DFT results

| Crystal | Space group | Case | Method | Remark | Result |
|---|---|---|---|---|---|
| AlInLa₂O₆ | #14 | - | r2SCAN0+SOC | - | theoretical Eg (direct) 7.192 eV |
| lithium platinate | #12 | +2.25% uniaxial strain along [100], other dimensions held | r2SCAN meta-GGA | - | low-frequency dielectric constant 22.6 |
| Hf3Si2 | P4/mbm | -2% biaxial strain in the (110) plane | DFT (PBEsol) | - | DOS within ~0.2 eV of EF 0.667 states/eV per atom; energy relative to the unstrained structure 12.64 meV per atom; mean in-plane stress (negative in compression) -6.027 GPa |
| Fe₂MgO₃ | #12 | at 4.5 GPa | r2SCAN meta-GGA | not the ground state | V/N 9.4 Å³ per atom |
| O₄PtSn | #109 | - | r2SCAN-L | - | V/N 11.7 Å³ per atom |
| Hf₂NbSb | #123 | - | r2SCAN meta-GGA | - | length of lattice vector a 3.636 Å; lattice constant c 6.242 Å; mass density 11.50 g/cm³; average nearest-neighbor distance ⟨dNN⟩ 2.999 Å |
| As₂BiCsZn₄ | #123 | -1% uniaxial strain along [001] | DFT (PBEsol) | - | V/N 24.3 Å³ per atom |
| LuMgNO | #123 | +3% biaxial strain in the (110) plane | r2SCAN50 | - | theoretical band-gap energy 5.05 eV |
| SiW | #129 | - | sX-LDA | - | DOS within ~0.2 eV of EF 0.230 states/eV per atom; average electron speed at the Fermi level 4.930 10⁵ m/s |
| Ir₃Pb₂Sn | #155 | - | DFT (PBEsol) | - | B0 153 GPa |
| antiperovskite BiMg₃N | - | - | DFT-LDA | - | V/N 16.4 Å³ per atom |
| FeLiO₆Sn₂ | #146 | - | DFT (PBEsol) | not the ground state; without LO-TO splitting | highest-frequency Γ mode without LO–TO splitting 630 cm^-1 |
| Mg₂Ti₃ | #166 | - | TM | - | theoretical band-gap energy 0.00 eV |
| AlGaSc | #63 | - | DFT (PBEsol) | - | frequency of the lowest Γ-point optical mode (negative values denote imaginary frequencies) 108.8 cm^-1; electron-phonon mass enhancement parameter λ 0.363; electronic mean free path ℓ at 300 K 6.165 nm |
| Al₂GaTi | #139 | - | optB88-vdW | - | DOS within ~0.2 eV of EF 0.414 states/eV per atom; average electron speed at the Fermi level 5.049 10⁵ m/s |
| AgAl₄ | #12 | on the lattice of AgZn4 | r2SCAN meta-GGA | - | ρ(300 K) 4.2 uOhm cm |
| N₃WY | #161 | -2% uniaxial strain along [11-20] | DFT (PBEsol) | - | theoretical Eg (direct) 1.480 eV |
| AlInN₇Sc₅ | #160 | - | EV93 | - | theoretical Eg (direct) 1.522 eV |
| Cu₃S₂ | #155 | - | r2SCAN-L | - | V/N 15.3 Å³ per atom |
| Cs₂I₄KRb | #65 | - | DFT-LDA | - | V/N 46.3 Å³ per atom |
| MoSe2 | Pnnm | - | r2SCAN meta-GGA | - | V/N 19.4 Å³ per atom |
| InLaSrZn₃ | #156 | - | r2SCAN meta-GGA | without LO-TO splitting | highest-frequency Γ mode without LO–TO splitting 175 cm^-1 |
| B19 PtV | - | - | MS-B86bl | - | DOS within ~0.2 eV of EF 0.920 states/eV per atom; average electron speed at the Fermi level 3.412 10⁵ m/s |
| In₄N₃P | #8 | - | HSE06 hybrid DFT | - | heat of formation 0.13 eV atom⁻¹ |